Calculated properties

Task: estimate the transition-state theory on optB88-vdW//r2SCAN+rVV10 result for the reaction BuSH → SBu* + H* (by S-H scission, opening one of the surface's Si-O bonds; BuSH = butanethiol) on SiO2(101) in the α-cristobalite phase functionalized with Si-H groups at 4.9 nm⁻² (1.63 nm² slab cell, gas phase at 10 Pa) (remark: r2SCAN+rVV10 missed its lab check on sticking probabilities; the product can fall back, so it assumes a further step that takes 1 s; with estimated vibrations).
Answer: log10 of the net rate per site in s⁻¹, ignoring competing reactions (150 °C) -25.1, log10 of the net rate per site in s⁻¹, ignoring competing reactions (250 °C) -23.0, log10 of the net rate per site in s⁻¹, ignoring competing reactions (350 °C) -21.5 and log10 of the net rate per site in s⁻¹, ignoring competing reactions (450 °C) -20.5

Q: What does PBEsol give for rutile TiO2 with 4 Al_Ti and 2 V_O per 16-f.u. cell (lowest arrangement found, stress-free, space group C2/m, the ideal rutile cell's axes a ≤ b, single domain at 0 K and fixed strain) (remark: the same calculation in r2SCAN+rVV10 missed its lab check; undoped rutile TiO2 comes out much too soft)?
A: The mean static permittivity is 31.5, the static permittivity along a is 22.4, the static permittivity along b is 21.1 and the static permittivity along c is 50.9.

Task: estimate the HSE06 result for substitutional P on the O site in MgO (charge 0, spin 1/2, about D3d symmetry, nucleus: O with 6 Mg at 2.06 to 2.15 Å, 3.08 Å from the atom with the most spin, mean of 6 alike).
Answer: isotropic ¹⁷O hyperfine coupling a 2.27 MHz, axial ¹⁷O hyperfine coupling b (A∥ = a + 2b) -0.07 MHz, quadrupole coupling eQVzz/h of ¹⁷O 1.16 MHz, field-gradient asymmetry η 0.58, net spin on the atom (in its Voronoi cell) -0.002 electrons and net p spin on the atom (in its PAW sphere) -0.001 electrons

Q: What does PBEsol give for Mn 3-atom cluster supported on TiN(111) with a complete NH layer occupying the next layer of N sites (unreacted with the surface) (remark: the same calculation in r2SCAN+rVV10 missed its lab check; rests on an intact structure that is metastable against reacting with the surface; its magnetic state differs between methods; an idealized termination)?
A: The energy of the heaped or upright form less the flat-lying form is 1.60 eV.

Q: What does PBEsol give for the band of the O-H stretch of hydrogen-bonded OH bonded to two Hf and Mo (one mode per cell) at the reacting site after the step Mo(CO)6 → Mo(CO)5* + CO on hydroxylated monoclinic HfO2(-111), with 2.3 terminal OH and 2.3 bridging OH per nm² (1.3 nm² cell) (remark: not checked against measurements; the product may have lower forms)?
A: The infrared intensity (per cell, field normal to the surface) is 2.8 km/mol.

Task: estimate the TASK on r2SCAN geometries result for Cl-doped In2O3 (Ia-3, 4.17% of O sites substituted, 1.9×10²¹ cm⁻³) (neutral dopants arranged periodically, fixed undoped r2SCAN cell, without spin-orbit interaction) (remark: not checked against measurements).
Answer: band velocity relative to the undoped band's (corrected for the array's band folding, at the Fermi surface) 0.99, spectral weight kept by the unfolded band (at the Fermi surface) 95 %, share of the band on Cl (at the Fermi surface) 1.8 % and share of the band on the replaced atom before doping (at the Fermi surface) 1.9 %

Q: What does r2SCAN+rVV10 give for AlMe2(OiPr) adsorbed on bare cubic TaN(100), distorted (coverage 0.65 per nm², intact) (remark: this method missed its lab check; the thin slab distorts; counts from the monomer, though the vapour can be largely dimers; the surface is metastable, as it has a lower form)?
A: The adsorption energy (negative if bound) is -3.40 eV.

Q: What does PBE0-D3(BJ)//ωB97X-D3(BJ) give for the WBr4⁻ + Br dissociation channel of electron attachment to an isolated WBr5 molecule (remark: not checked against measurements)?
A: The thermochemical threshold energy at 0 K is -0.18 eV.

Q: What does rev-vdW-DF2 give for the cleavage of adsorbed CH2NH into adsorbed CHNH and one H adatom on the Si-terminated (021) face of TiSi2 in the C49 structure (lattice constants ordered a < c < b) (remark: not checked against measurements; the surface itself rearranges)?
A: The reaction energy (each species adsorbed separately) is 0.11 eV.

Task: estimate the ωB97M-V//r2SCAN+rVV10 result for the reaction Ga(acac)* + F* + Sn(acac)2(g) → Ga(acac)2* + SnF(acac)(g) at the added Ga atom (originally bonded to 6 F) on GaF3(01-12) carrying one additional GaF3 formula unit (in-plane supercell area: 2.01 nm2) (remark: not checked against measurements; a state may be metastable).
Answer: reaction energy of the ligand's uptake -1.02 eV

Q: What does RPBE give for interstitial N at the coincidence interface of Al3Sc(111) with Si-terminated 3C-SiC(111) (area per solute 1.16 nm², supercell with 4:13 surface cells, rotation angle 13.9°, in-plane strains in SiC of 4.1% and 4.1%) (remark: not checked against measurements; an idealized interface, with no sites tried inside the SiC)?
A: The segregation energy from an interstitial site in bulk Al3Sc (negative if bound) (most stable site) is -1.62 eV.

Q: What does HISS + transition-state theory with a kT/h prefactor give for a Si₂Ge-back-bonded Ge dangling bond near the interface of SiO2 with strain-free Si0.5Ge0.5(001) (0.9 Å into the Si0.5Ge0.5 from interface 1, total charge +1, reaction: Ge-H + H on an anion → bare Ge + H2) (remark: one path at one site in one model; the same calculation in HSE06 missed its lab check)?
A: The log10 of the zero-point-corrected reverse rate per second (at 125 °C) is 5.0 and the log10 of the zero-point-corrected reverse rate per second (at 400 °C) is 8.5.

Q: What does DD-RSH-CAM give for substitutional Ru on the B site in cubic BN (F-43m) (remark: less sure for a partly filled d or f shell)?
A: The transition level above valence band (+1/0) is 3.72 eV, the transition level below conduction band (+1/0) is 2.82 eV, the transition level above valence band (0/-1) is 4.89 eV, the transition level below conduction band (0/-1) is 1.65 eV, the transition level above valence band (-1/-2) is 5.86 eV and the transition level below conduction band (-1/-2) is 0.68 eV.

Task: estimate the ωB97M-V//r2SCAN+rVV10 result for the reaction aniline → NHPh* + H* (by N-H scission, opening one of the surface's Si-Ge bonds) on Si0.5Ge0.5(100), with OH on each dimer's Si and H on its Ge, on alternate sides of the row (1.22 nm² periodic slab model) (remark: r2SCAN+rVV10 missed its lab check on barriers; a higher saddle may lie on the way; one random arrangement of the alloy).
Answer: activation barrier (from the adsorbed state) 0.90 eV and transition-state energy (relative to the separated reactants) 0.11 eV

Task: estimate the r2SCAN result for a Cl substitutional in diamond (C) (energetically preferred configuration in each charge state) (remark: the spin is unsure).
Answer: transition level above valence band (+1/0) 2.06 eV, pressure coefficient of the transition level's height above the valence band (+1/0) 5 meV/GPa and pressure coefficient of the transition level's depth below the conduction band (+1/0) 0 meV/GPa

Q: What does rev-vdW-DF2 give for the loss of one Cl atom from adsorbed MoOCl4 to the Mo(110) surface, leaving MoOCl3* and Cl*, at a C2H5 precoverage of 3.6 per nm² (periodic surface cell of 1.12 square nanometres) (remark: this method missed its lab check on clean surfaces' barriers; the layer rearranges into a higher form than its reference, and a lower one may exist)?
A: The energy of the transition state relative to the gas-phase reactant is -5.48 eV.

Task: estimate the HISS result for H interstitial defect in the vicinity of the orthorhombic Hf0.5Zr0.5O2(100)/a-SiO2 interface (2.7 Å inside a-SiO2 from interface 2, coordinated by 1 O (q = +1) or by 1 Si and 1 Zr (q = -1)) (remark: one site in one model; one charge is only metastable; the same calculation in HSE06 missed its lab check).
Answer: transition level above valence band of orthorhombic Hf0.5Zr0.5O2 (+1/0) 7.20 eV

Q: What does ωB97M-V/SMD//B3LYP-D4 with no outer waters give for the aqueous conversion of [Ce(NH3)(OH)(H2O)7]³⁺ (capped square antiprismatic, singlet) to [Ce(NH3)(OH)(H2O)5]³⁺ (capped trigonal prismatic, singlet) (atom balance closed with H2O(liq)) (remark: not checked against measurements)?
A: The standard Gibbs energy change at 25 °C is -0.2 kJ/mol.

Task: estimate the ωB97M-V/SMD//B3LYP-D4 result for the second intermediate in the aqueous cleavage of the Si-O bond of Si(CH3)(OH)2-OSiH3 (a cluster model of a low-k organosilicate) by HF (3 further explicit waters, etchant at 1 mol/L, associative path; at this point: adduct).
Answer: Si-O Wiberg bond order (bond to the leaving group) 0.31, intrinsic atomic orbital charge on the central Si 1.84 e, intrinsic atomic orbital charge on the leaving O -0.85 e and Si-F Wiberg bond order (new bond) 0.52

Task: estimate the transition-state theory with Eckart tunneling on ωB97M-V//ωB97X-D3(BJ) result for the gas-phase silylation Ir(Me-amd)(CO)2 + SiH4 → Ir(SiH3)(CO)2 + HMe-amd (HMe-amd: N,N'-dimethylacetamidine, Me-amd: N,N'-dimethylacetamidinate) (remark: not checked against measurements).
Answer: log10 of the reaction probability per collision (100 °C, high-pressure limit) -13.9, log10 of the reaction probability per collision (200 °C, high-pressure limit) -11.6, log10 of the reaction probability per collision (300 °C, high-pressure limit) -10.3 and log10 of the reaction probability per collision (400 °C, high-pressure limit) -9.4

Q: What does r2SCAN give for interstitial Co (Co_{i}) diffusion in tetragonal Ti2N (P4_2/mnm) (remark: not checked against measurements)?
A: The migration barrier (along [001]) is 0.41 eV, the migration barrier (in all three dimensions) is 2.34 eV and the solution energy at the highest saddle (against bulk Co) is 3.43 eV.

Task: estimate the RPBE//r2SCAN+rVV10 result for the etch step (*Si)Si(OH)3 + H2O2(g) → *Si(OH) + Si(OH)4(g) (H2O2 breaking the last Si-Si back bond; once the site has reacted with 2 H2O) on hydrogen-terminated silicon (111) with one Si-H bond per top-layer atom (lateral cell size: 1.15 nm²) (remark: not checked against measurements; may include the relief of strain in an etched pit).
Answer: reaction energy (from the separated reactants to the separated products) -5.26 eV

Q: What does r2SCAN+rVV10//rev-vdW-DF2 give for solid Al(C9H11F6N2O)(Me)2 (C9H11F6N2O has SMILES CN(C)CCN=C(C=C([O-])C(F)(F)F)C(F)(F)F) (hypothetical P21/c molecular crystal with the packing of its In counterpart, primitive cell with Z = 4, disorder represented by an ordered model) (remark: the same calculation in rev-vdW-DF2 missed its lab check on differences between like compounds)?
A: The static sublimation energy (no vibrations) is 119.7 kJ/mol and the sublimation enthalpy at 298 K is 113.7 kJ/mol.

Q: What does r2SCAN-D4//ωB97X-D3(BJ) give for the gas-phase ion-pair formation e⁻ + Ta(NtBu)(NH2)2 → Ta(NtBu)(NH2)⁺ + NH2⁻ + e⁻ (remark: not checked against measurements)?
A: The thermochemical threshold energy at 0 K is 10.12 eV.

Q: What does RPBE give for regular Ga–O bond near the interface between amorphous InGa3Zn2O8 and amorphous HfO2 on top of it (2.2 Å into the amorphous InGa3Zn2O8 from interface 1, total charge 0, reaction: Ga-O + NH3 → Ga-NH2 + H-O) (remark: one path at one site in one model; more than one step, with one saddle converged; the products have a lower arrangement; no saddle lies above both ends; not checked against measurements)?
A: The reverse barrier is 0.00 eV.

Task: estimate the LDA result for Ge-substituted anatase TiO2 (1 Ge on Ti sites per 16 formula units) (stress-free, space group P-4m2, the ideal anatase cell's axes a ≤ b, single domain at 0 K and fixed strain) (remark: the same calculation in r2SCAN+rVV10 missed its lab check).
Answer: permittivity between fields of ±1 MV/cm (along b) 45.6, polarization induced by 1 MV/cm (along b) 3.95 μC/cm² and energy density stored at 1 MV/cm (along b) 1.97 J/cm³

Q: What does r2SCAN+rVV10 give for the reaction C6H13S* + H2 → HexSH + H* at a full inhibitor layer of hexanethiol (bound by HexSH → C6H13S* + ½ H2; 6.1 per nm²) on Cu (111), bare (1.48 nm² periodic slab model)?
A: The Bader charge of the reacting S atom at the transition state is -0.34 e.

Task: estimate the RPBE-D3(0) on r2SCAN+rVV10 geometries result for one He atom on free-standing graphene with a 21.8° tilt boundary of pentagons and heptagons (remark: r2SCAN+rVV10 missed its lab check on the few such cases measured).
Answer: adsorption energy (in its physisorption well, negative if bound) -0.026 eV

Q: What does HSE06 give for a N vacancy defect in AlN (energetically preferred configuration in each charge state) (remark: not checked against measurements)?
A: The transition level above the valence band top at a hydrostatic volume change of -1.5% (+1/0) is 4.248 eV, the transition level above the valence band top at a hydrostatic volume change of +1.5% (+1/0) is 4.241 eV, the transition level above the valence band top at -2% biaxial strain in the (001) plane (+1/0) is 4.317 eV, the transition level above the valence band top at +2% biaxial strain in the (001) plane (+1/0) is 4.064 eV, the transition level above the valence band top at -1% strain under uniaxial stress along [100] in the most favourable orientation (+1/0) is 4.235 eV and the transition level above the valence band top at +1% strain under uniaxial stress along [100] in the most favourable orientation (+1/0) is 4.192 eV.

Task: estimate the PBE0-D3(BJ)//ωB97X-D3(BJ) result for the electron-induced dipolar dissociation of gaseous SiClBr2I into I⁻ and SiClBr2⁺ (remark: not checked against measurements).
Answer: thermochemical threshold energy at 0 K 7.76 eV

Q: What does RPBE//rev-vdW-DF2 give for adsorbed SiHCH2CHCH2 on Si-terminated NiSi2(111) (remark: the same calculation in rev-vdW-DF2 missed its lab check)?
A: The formation energy (against CH4(g), SiH4(g) and H2(g)) is 2.95 eV.

Q: What does r2SCAN+rVV10 give for the reaction Sb (adatom) + Ge (top layer) → Sb (top layer) + Ge (adatom) (incorporation of an adatom) on clean Ge(001)-(2×1) surface (2.56 nm² simulation cell)?
A: The mean length of the Sb atom's bonds to the host (as an adatom) is 2.68 Å and the mean length of the Sb atom's bonds to the host (in the top layer) is 2.68 Å.